First-principles data

Crystal; Case; Method; Remark; C_Q (e²qQ/h) of ⁶⁷Zn [MHz]; Electric-field-gradient (EFG) asymmetry η
InGaZnO4 (amorphous, low density, 5.24 g/cm³); "Zn atom (with a share of the trapped electrons; neighbours O at 1.89 and 1.95 Å; nearest metal Zn at 2.56 Å; 1.77 Å from the defect) at an O vacancy holding one H (charge -1; as H on metal; the missing O was bonded to 1 In and 2 Zn; nearest metals In at 1.7 Å, Zn at 1.8 Å, Zn at 1.9 Å, Zn at 2.5 Å and Zn at 3.2 Å)"; r²SCAN; "such values missed their lab check; a learned potential made the glass; metals trap two of the electrons, and in HSE06 such forms are almost never as stable as charge +1"; 46.0; 0.35